Simulation summary

- KTaW2Si6N12 (space group P-62m), temperature: 300, mass of: K, mass: 85.5: Boltzmann equation in r2SCAN, with K's mass set to 85.5 relative coherence contribution to the lattice thermal conductivity at 300 K (BTE, r2SCAN, one element's mass changed) 1.89 %, Γ_4ph/Γ_total of heat-carrying phonons at 300 K (r2SCAN, BTE, mass of one element changed) 2.7 %, Λ_50 at 300 K (phonon BTE, r2SCAN, mass of one element changed) 109.4 nm, BTE-calculated LTC along the a axis at 300 K using r2SCAN with one element assigned a different mass 119.85 W m⁻¹ K⁻¹, r2SCAN lattice thermal conductivity κ_lat in the b direction at 300 K from the Boltzmann transport equation with one element's mass altered 119.85 W m⁻¹ K⁻¹, c-axis lattice thermal conductivity at 300 K from the Boltzmann transport equation in r2SCAN with the atomic mass of one element altered 1.70 W m⁻¹ K⁻¹
- CuNbMoTe4 (space group Pbcm), temperature: 300, mass of: Cu, mass: 250.0: Boltzmann equation in r2SCAN, with Cu's mass set to 250 relative coherence contribution to the lattice thermal conductivity at 300 K (BTE, r2SCAN, one element's mass changed) 1.61 %, Γ_4ph/Γ_total of heat-carrying phonons at 300 K (r2SCAN, BTE, mass of one element changed) 4.2 %, Λ_50 at 300 K (phonon BTE, r2SCAN, mass of one element changed) 175.3 nm, BTE-calculated LTC along the a axis at 300 K using r2SCAN with one element assigned a different mass 5.25 W m⁻¹ K⁻¹, r2SCAN lattice thermal conductivity κ_lat in the b direction at 300 K from the Boltzmann transport equation with one element's mass altered 3.02 W m⁻¹ K⁻¹, c-axis lattice thermal conductivity at 300 K from the Boltzmann transport equation in r2SCAN with the atomic mass of one element altered 5.33 W m⁻¹ K⁻¹
- InGa3N4 (space group P-43m), temperature: 300, mass of: In, mass: 69.7: Boltzmann equation in r2SCAN, with In's mass set to 69.7 relative coherence contribution to the lattice thermal conductivity at 300 K (BTE, r2SCAN, one element's mass changed) 0.00 %, Γ_4ph/Γ_total of heat-carrying phonons at 300 K (r2SCAN, BTE, mass of one element changed) 6.0 %, Λ_50 at 300 K (phonon BTE, r2SCAN, mass of one element changed) 224.0 nm, BTE-calculated LTC along the a axis at 300 K using r2SCAN with one element assigned a different mass 120.04 W m⁻¹ K⁻¹, r2SCAN lattice thermal conductivity κ_lat in the b direction at 300 K from the Boltzmann transport equation with one element's mass altered 120.04 W m⁻¹ K⁻¹, c-axis lattice thermal conductivity at 300 K from the Boltzmann transport equation in r2SCAN with the atomic mass of one element altered 120.04 W m⁻¹ K⁻¹
- BeGeN2 (space group P-4m2), temperature: 300, mass of: Ge, mass: 50.4: Boltzmann equation in r2SCAN, with Ge's mass set to 50.4 relative coherence contribution to the lattice thermal conductivity at 300 K (BTE, r2SCAN, one element's mass changed) 0.00 %, Γ_4ph/Γ_total of heat-carrying phonons at 300 K (r2SCAN, BTE, mass of one element changed) 2.0 %, Λ_50 at 300 K (phonon BTE, r2SCAN, mass of one element changed) 150.6 nm, BTE-calculated LTC along the a axis at 300 K using r2SCAN with one element assigned a different mass 167.18 W m⁻¹ K⁻¹, r2SCAN lattice thermal conductivity κ_lat in the b direction at 300 K from the Boltzmann transport equation with one element's mass altered 167.18 W m⁻¹ K⁻¹, c-axis lattice thermal conductivity at 300 K from the Boltzmann transport equation in r2SCAN with the atomic mass of one element altered 87.42 W m⁻¹ K⁻¹
- GaAl(BO3)2 (space group R-3), temperature: 300, grain: 20, mass of: Ga, mass: 45.0: Boltzmann equation in r2SCAN, with Ga's mass set to 45 relative coherence contribution to the lattice thermal conductivity at 300 K (BTE, r2SCAN, one element's mass changed) 1.39 %, Γ_4ph/Γ_total of heat-carrying phonons at 300 K (r2SCAN, BTE, mass of one element changed) 3.2 %, Λ_50 at 300 K (phonon BTE, r2SCAN, mass of one element changed) 37.8 nm, BTE-calculated LTC along the a axis at 300 K using r2SCAN with one element assigned a different mass 26.35 W m⁻¹ K⁻¹, r2SCAN lattice thermal conductivity κ_lat in the b direction at 300 K from the Boltzmann transport equation with one element's mass altered 26.35 W m⁻¹ K⁻¹, c-axis lattice thermal conductivity at 300 K from the Boltzmann transport equation in r2SCAN with the atomic mass of one element altered 24.62 W m⁻¹ K⁻¹
- IrPTe (space group P213), temperature: 300, mass of: Te, mass: 137.4: Boltzmann equation in r2SCAN, with Te's mass set to 137.4 relative coherence contribution to the lattice thermal conductivity at 300 K (BTE, r2SCAN, one element's mass changed) 0.18 %, Γ_4ph/Γ_total of heat-carrying phonons at 300 K (r2SCAN, BTE, mass of one element changed) 4.8 %, Λ_50 at 300 K (phonon BTE, r2SCAN, mass of one element changed) 170.4 nm, BTE-calculated LTC along the a axis at 300 K using r2SCAN with one element assigned a different mass 37.10 W m⁻¹ K⁻¹, r2SCAN lattice thermal conductivity κ_lat in the b direction at 300 K from the Boltzmann transport equation with one element's mass altered 37.10 W m⁻¹ K⁻¹, c-axis lattice thermal conductivity at 300 K from the Boltzmann transport equation in r2SCAN with the atomic mass of one element altered 37.10 W m⁻¹ K⁻¹
- Mg2SeS (space group R-3m), temperature: 300, mass of: Se, mass: 48.0: Boltzmann equation in r2SCAN, with Se's mass set to 48 relative coherence contribution to the lattice thermal conductivity at 300 K (BTE, r2SCAN, one element's mass changed) 3.86 %, Γ_4ph/Γ_total of heat-carrying phonons at 300 K (r2SCAN, BTE, mass of one element changed) 17.1 %, Λ_50 at 300 K (phonon BTE, r2SCAN, mass of one element changed) 11.0 nm, BTE-calculated LTC along the a axis at 300 K using r2SCAN with one element assigned a different mass 6.89 W m⁻¹ K⁻¹, r2SCAN lattice thermal conductivity κ_lat in the b direction at 300 K from the Boltzmann transport equation with one element's mass altered 6.89 W m⁻¹ K⁻¹, c-axis lattice thermal conductivity at 300 K from the Boltzmann transport equation in r2SCAN with the atomic mass of one element altered 7.76 W m⁻¹ K⁻¹
- ZnBeTe2 (space group P-4m2), temperature: 300, mass of: Zn, mass: 9.0: Boltzmann equation in r2SCAN+rVV10, with Zn's mass set to 9 relative coherence contribution to the lattice thermal conductivity at 300 K (BTE, r2SCAN, one element's mass changed) 0.15 %, Γ_4ph/Γ_total of heat-carrying phonons at 300 K (r2SCAN, BTE, mass of one element changed) 10.8 %, Λ_50 at 300 K (phonon BTE, r2SCAN, mass of one element changed) 122.7 nm, BTE-calculated LTC along the a axis at 300 K using r2SCAN with one element assigned a different mass 38.30 W m⁻¹ K⁻¹, r2SCAN lattice thermal conductivity κ_lat in the b direction at 300 K from the Boltzmann transport equation with one element's mass altered 38.30 W m⁻¹ K⁻¹, c-axis lattice thermal conductivity at 300 K from the Boltzmann transport equation in r2SCAN with the atomic mass of one element altered 34.02 W m⁻¹ K⁻¹
- LiTaOsSi (space group F-43m), temperature: 300, mass of: Si, mass: 24.2: Boltzmann equation in r2SCAN, with Si's mass set to 24.2 relative coherence contribution to the lattice thermal conductivity at 300 K (BTE, r2SCAN, one element's mass changed) 0.86 %, Γ_4ph/Γ_total of heat-carrying phonons at 300 K (r2SCAN, BTE, mass of one element changed) 3.2 %, Λ_50 at 300 K (phonon BTE, r2SCAN, mass of one element changed) 88.7 nm, BTE-calculated LTC along the a axis at 300 K using r2SCAN with one element assigned a different mass 29.61 W m⁻¹ K⁻¹, r2SCAN lattice thermal conductivity κ_lat in the b direction at 300 K from the Boltzmann transport equation with one element's mass altered 29.61 W m⁻¹ K⁻¹, c-axis lattice thermal conductivity at 300 K from the Boltzmann transport equation in r2SCAN with the atomic mass of one element altered 29.61 W m⁻¹ K⁻¹
- Lu2SeS2 (space group Immm), temperature: 300, mass of: Se, mass: 127.6: Boltzmann equation in r2SCAN+rVV10, with Se's mass set to 127.6 relative coherence contribution to the lattice thermal conductivity at 300 K (BTE, r2SCAN, one element's mass changed) 0.97 %, Γ_4ph/Γ_total of heat-carrying phonons at 300 K (r2SCAN, BTE, mass of one element changed) 14.9 %, Λ_50 at 300 K (phonon BTE, r2SCAN, mass of one element changed) 39.2 nm, BTE-calculated LTC along the a axis at 300 K using r2SCAN with one element assigned a different mass 9.50 W m⁻¹ K⁻¹, r2SCAN lattice thermal conductivity κ_lat in the b direction at 300 K from the Boltzmann transport equation with one element's mass altered 7.71 W m⁻¹ K⁻¹, c-axis lattice thermal conductivity at 300 K from the Boltzmann transport equation in r2SCAN with the atomic mass of one element altered 4.73 W m⁻¹ K⁻¹
- MgPo (space group F-43m), temperature: 300, mass of: Mg, mass: 209.0: Boltzmann equation in r2SCAN+rVV10, with Mg's mass set to 209 relative coherence contribution to the lattice thermal conductivity at 300 K (BTE, r2SCAN, one element's mass changed) 1.45 %, Γ_4ph/Γ_total of heat-carrying phonons at 300 K (r2SCAN, BTE, mass of one element changed) 26.1 %, Λ_50 at 300 K (phonon BTE, r2SCAN, mass of one element changed) 143.4 nm, BTE-calculated LTC along the a axis at 300 K using r2SCAN with one element assigned a different mass 4.54 W m⁻¹ K⁻¹, r2SCAN lattice thermal conductivity κ_lat in the b direction at 300 K from the Boltzmann transport equation with one element's mass altered 4.54 W m⁻¹ K⁻¹, c-axis lattice thermal conductivity at 300 K from the Boltzmann transport equation in r2SCAN with the atomic mass of one element altered 4.54 W m⁻¹ K⁻¹
- AlSi2ON3 (space group P21/m), temperature: 300, grain: 20, mass of: Al, mass: 9.0: Boltzmann equation in r2SCAN, with Al's mass set to 9 relative coherence contribution to the lattice thermal conductivity at 300 K (BTE, r2SCAN, one element's mass changed) 0.12 %, Γ_4ph/Γ_total of heat-carrying phonons at 300 K (r2SCAN, BTE, mass of one element changed) 2.7 %, Λ_50 at 300 K (phonon BTE, r2SCAN, mass of one element changed) 194.0 nm, BTE-calculated LTC along the a axis at 300 K using r2SCAN with one element assigned a different mass 94.14 W m⁻¹ K⁻¹, r2SCAN lattice thermal conductivity κ_lat in the b direction at 300 K from the Boltzmann transport equation with one element's mass altered 252.79 W m⁻¹ K⁻¹, c-axis lattice thermal conductivity at 300 K from the Boltzmann transport equation in r2SCAN with the atomic mass of one element altered 94.25 W m⁻¹ K⁻¹
- WMoSe2S2 (space group Pmc21), temperature: 300, mass of: W, mass: 96.0: Boltzmann equation in r2SCAN+rVV10, with W's mass set to 96 relative coherence contribution to the lattice thermal conductivity at 300 K (BTE, r2SCAN, one element's mass changed) 0.00 %, Γ_4ph/Γ_total of heat-carrying phonons at 300 K (r2SCAN, BTE, mass of one element changed) 2.0 %, Λ_50 at 300 K (phonon BTE, r2SCAN, mass of one element changed) 172.9 nm, BTE-calculated LTC along the a axis at 300 K using r2SCAN with one element assigned a different mass 76.73 W m⁻¹ K⁻¹, r2SCAN lattice thermal conductivity κ_lat in the b direction at 300 K from the Boltzmann transport equation with one element's mass altered 72.42 W m⁻¹ K⁻¹, c-axis lattice thermal conductivity at 300 K from the Boltzmann transport equation in r2SCAN with the atomic mass of one element altered 3.63 W m⁻¹ K⁻¹
- β-B2O3 (space group Cmc21), temperature: 300, mass of: B, mass: 27.0: Boltzmann equation in r2SCAN, with B's mass set to 27 relative coherence contribution to the lattice thermal conductivity at 300 K (BTE, r2SCAN, one element's mass changed) 0.55 %, Γ_4ph/Γ_total of heat-carrying phonons at 300 K (r2SCAN, BTE, mass of one element changed) 1.8 %, Λ_50 at 300 K (phonon BTE, r2SCAN, mass of one element changed) 184.3 nm, BTE-calculated LTC along the a axis at 300 K using r2SCAN with one element assigned a different mass 88.76 W m⁻¹ K⁻¹, r2SCAN lattice thermal conductivity κ_lat in the b direction at 300 K from the Boltzmann transport equation with one element's mass altered 72.18 W m⁻¹ K⁻¹, c-axis lattice thermal conductivity at 300 K from the Boltzmann transport equation in r2SCAN with the atomic mass of one element altered 80.33 W m⁻¹ K⁻¹
- Cu2BeGeS4 (space group I-4), temperature: 300, mass of: Be, mass: 65.4: Boltzmann equation in r2SCAN, with Be's mass set to 65.4 relative coherence contribution to the lattice thermal conductivity at 300 K (BTE, r2SCAN, one element's mass changed) 1.53 %, Γ_4ph/Γ_total of heat-carrying phonons at 300 K (r2SCAN, BTE, mass of one element changed) 10.0 %, Λ_50 at 300 K (phonon BTE, r2SCAN, mass of one element changed) 166.6 nm, BTE-calculated LTC along the a axis at 300 K using r2SCAN with one element assigned a different mass 9.86 W m⁻¹ K⁻¹, r2SCAN lattice thermal conductivity κ_lat in the b direction at 300 K from the Boltzmann transport equation with one element's mass altered 9.86 W m⁻¹ K⁻¹, c-axis lattice thermal conductivity at 300 K from the Boltzmann transport equation in r2SCAN with the atomic mass of one element altered 10.25 W m⁻¹ K⁻¹
- Cu2ZnSiSe2S2 (space group C2), temperature: 300, mass of: S, mass: 79.0: Boltzmann equation in r2SCAN, with S's mass set to 79 relative coherence contribution to the lattice thermal conductivity at 300 K (BTE, r2SCAN, one element's mass changed) 2.34 %, Γ_4ph/Γ_total of heat-carrying phonons at 300 K (r2SCAN, BTE, mass of one element changed) 11.9 %, Λ_50 at 300 K (phonon BTE, r2SCAN, mass of one element changed) 140.1 nm, BTE-calculated LTC along the a axis at 300 K using r2SCAN with one element assigned a different mass 5.50 W m⁻¹ K⁻¹, r2SCAN lattice thermal conductivity κ_lat in the b direction at 300 K from the Boltzmann transport equation with one element's mass altered 5.51 W m⁻¹ K⁻¹, c-axis lattice thermal conductivity at 300 K from the Boltzmann transport equation in r2SCAN with the atomic mass of one element altered 5.55 W m⁻¹ K⁻¹
- ScSbO4 (space group Pnc2), temperature: 300, mass of: Sb, mass: 45.0: Boltzmann equation in r2SCAN, with Sb's mass set to 45 relative coherence contribution to the lattice thermal conductivity at 300 K (BTE, r2SCAN, one element's mass changed) 2.19 %, Γ_4ph/Γ_total of heat-carrying phonons at 300 K (r2SCAN, BTE, mass of one element changed) 2.5 %, Λ_50 at 300 K (phonon BTE, r2SCAN, mass of one element changed) 55.4 nm, BTE-calculated LTC along the a axis at 300 K using r2SCAN with one element assigned a different mass 18.70 W m⁻¹ K⁻¹, r2SCAN lattice thermal conductivity κ_lat in the b direction at 300 K from the Boltzmann transport equation with one element's mass altered 19.50 W m⁻¹ K⁻¹, c-axis lattice thermal conductivity at 300 K from the Boltzmann transport equation in r2SCAN with the atomic mass of one element altered 19.33 W m⁻¹ K⁻¹
- AlC2P (space group I-42d), temperature: 300, grain: 20, mass of: P, mass: 14.8: Boltzmann equation in r2SCAN, with P's mass set to 14.8 relative coherence contribution to the lattice thermal conductivity at 300 K (BTE, r2SCAN, one element's mass changed) 0.16 %, Γ_4ph/Γ_total of heat-carrying phonons at 300 K (r2SCAN, BTE, mass of one element changed) 1.4 %, Λ_50 at 300 K (phonon BTE, r2SCAN, mass of one element changed) 411.5 nm, BTE-calculated LTC along the a axis at 300 K using r2SCAN with one element assigned a different mass 206.44 W m⁻¹ K⁻¹, r2SCAN lattice thermal conductivity κ_lat in the b direction at 300 K from the Boltzmann transport equation with one element's mass altered 206.44 W m⁻¹ K⁻¹, c-axis lattice thermal conductivity at 300 K from the Boltzmann transport equation in r2SCAN with the atomic mass of one element altered 202.32 W m⁻¹ K⁻¹
- ZnAl2GeSb4 (space group I-42m), temperature: 300, mass of: Al, mass: 112.4: Boltzmann equation in r2SCAN, with Al's mass set to 112.4 relative coherence contribution to the lattice thermal conductivity at 300 K (BTE, r2SCAN, one element's mass changed) 0.56 %, Γ_4ph/Γ_total of heat-carrying phonons at 300 K (r2SCAN, BTE, mass of one element changed) 12.2 %, Λ_50 at 300 K (phonon BTE, r2SCAN, mass of one element changed) 257.5 nm, BTE-calculated LTC along the a axis at 300 K using r2SCAN with one element assigned a different mass 18.48 W m⁻¹ K⁻¹, r2SCAN lattice thermal conductivity κ_lat in the b direction at 300 K from the Boltzmann transport equation with one element's mass altered 18.48 W m⁻¹ K⁻¹, c-axis lattice thermal conductivity at 300 K from the Boltzmann transport equation in r2SCAN with the atomic mass of one element altered 17.99 W m⁻¹ K⁻¹
- Ba3Al4O9 (space group P-1), temperature: 300, mass of: Ba, mass: 207.2: Boltzmann equation in r2SCAN, with Ba's mass set to 207.2 relative coherence contribution to the lattice thermal conductivity at 300 K (BTE, r2SCAN, one element's mass changed) 14.46 %, Γ_4ph/Γ_total of heat-carrying phonons at 300 K (r2SCAN, BTE, mass of one element changed) 9.7 %, Λ_50 at 300 K (phonon BTE, r2SCAN, mass of one element changed) 52.7 nm, BTE-calculated LTC along the a axis at 300 K using r2SCAN with one element assigned a different mass 2.22 W m⁻¹ K⁻¹, r2SCAN lattice thermal conductivity κ_lat in the b direction at 300 K from the Boltzmann transport equation with one element's mass altered 2.53 W m⁻¹ K⁻¹, c-axis lattice thermal conductivity at 300 K from the Boltzmann transport equation in r2SCAN with the atomic mass of one element altered 2.78 W m⁻¹ K⁻¹
- Lu4HfGe2O12 (space group C2/m), temperature: 300, mass of: Hf, mass: 91.2: Boltzmann equation in r2SCAN, with Hf's mass set to 91.2 relative coherence contribution to the lattice thermal conductivity at 300 K (BTE, r2SCAN, one element's mass changed) 3.48 %, Γ_4ph/Γ_total of heat-carrying phonons at 300 K (r2SCAN, BTE, mass of one element changed) 2.7 %, Λ_50 at 300 K (phonon BTE, r2SCAN, mass of one element changed) 99.0 nm, BTE-calculated LTC along the a axis at 300 K using r2SCAN with one element assigned a different mass 12.01 W m⁻¹ K⁻¹, r2SCAN lattice thermal conductivity κ_lat in the b direction at 300 K from the Boltzmann transport equation with one element's mass altered 12.94 W m⁻¹ K⁻¹, c-axis lattice thermal conductivity at 300 K from the Boltzmann transport equation in r2SCAN with the atomic mass of one element altered 11.22 W m⁻¹ K⁻¹
- K2GaAlSn4 (space group P21), temperature: 300, mass of: K, mass: 23.0: Boltzmann equation in r2SCAN, with K's mass set to 23 relative coherence contribution to the lattice thermal conductivity at 300 K (BTE, r2SCAN, one element's mass changed) 8.23 %, Γ_4ph/Γ_total of heat-carrying phonons at 300 K (r2SCAN, BTE, mass of one element changed) 6.9 %, Λ_50 at 300 K (phonon BTE, r2SCAN, mass of one element changed) 62.1 nm, BTE-calculated LTC along the a axis at 300 K using r2SCAN with one element assigned a different mass 1.33 W m⁻¹ K⁻¹, r2SCAN lattice thermal conductivity κ_lat in the b direction at 300 K from the Boltzmann transport equation with one element's mass altered 1.58 W m⁻¹ K⁻¹, c-axis lattice thermal conductivity at 300 K from the Boltzmann transport equation in r2SCAN with the atomic mass of one element altered 1.46 W m⁻¹ K⁻¹
- AlWO4 (space group C2/m), temperature: 300, mass of: W, mass: 27.0: Boltzmann equation in r2SCAN, with W's mass set to 27 relative coherence contribution to the lattice thermal conductivity at 300 K (BTE, r2SCAN, one element's mass changed) 1.61 %, Γ_4ph/Γ_total of heat-carrying phonons at 300 K (r2SCAN, BTE, mass of one element changed) 3.4 %, Λ_50 at 300 K (phonon BTE, r2SCAN, mass of one element changed) 46.7 nm, BTE-calculated LTC along the a axis at 300 K using r2SCAN with one element assigned a different mass 36.26 W m⁻¹ K⁻¹, r2SCAN lattice thermal conductivity κ_lat in the b direction at 300 K from the Boltzmann transport equation with one element's mass altered 52.04 W m⁻¹ K⁻¹, c-axis lattice thermal conductivity at 300 K from the Boltzmann transport equation in r2SCAN with the atomic mass of one element altered 38.57 W m⁻¹ K⁻¹
- ScRhO3 (space group R3c), temperature: 300, grain: 20, mass of: Sc, mass: 102.9: Boltzmann equation in r2SCAN, with Sc's mass set to 102.9 relative coherence contribution to the lattice thermal conductivity at 300 K (BTE, r2SCAN, one element's mass changed) 1.08 %, Γ_4ph/Γ_total of heat-carrying phonons at 300 K (r2SCAN, BTE, mass of one element changed) 3.0 %, Λ_50 at 300 K (phonon BTE, r2SCAN, mass of one element changed) 98.3 nm, BTE-calculated LTC along the a axis at 300 K using r2SCAN with one element assigned a different mass 19.55 W m⁻¹ K⁻¹, r2SCAN lattice thermal conductivity κ_lat in the b direction at 300 K from the Boltzmann transport equation with one element's mass altered 19.55 W m⁻¹ K⁻¹, c-axis lattice thermal conductivity at 300 K from the Boltzmann transport equation in r2SCAN with the atomic mass of one element altered 26.33 W m⁻¹ K⁻¹